crystal & space group & case & functional & remark & result \\
\hline
cubic FeSi$_{2}$ & Fm$\bar{3}$m, #225 & (110)-oriented surface, t$_{film}$ = 7.6 Å & TM & - & electronic DOS in a window of about ±0.2 eV centered on the Fermi energy 0.706 states/eV per atom \\
Ta2VO6 & P42/mnm & Bi substituting for V, 1 in 4 & PBEsol+DMFT & not the ground state & largest local d moment surviving at long times in the paramagnet 2.894 Bohr magnetons; highest instantaneous on-site magnetic moment of the d electrons 2.991 Bohr magnetons \\
AsP$_{5}$ & - & neutral phosphorus vacancy defect (site 4 of 5) in a sheet, supercell of 30 atoms & BEEF-vdW & - & total spin magnetic moment of the cell 1 Bohr magnetons; largest single-site spin moment (m$_{max}$) 0.285 Bohr magnetons \\
MgSc3Au2 & P4/mmm & neutral Mg-on-Sc antisite (14-fold site), 54-atom cell, from the pure elements & vdW-DF-C09 & doubtful: it includes the strain energy of another functional's geometry & defect formation enthalpy ΔH$_{f}$ 0.31 eV \\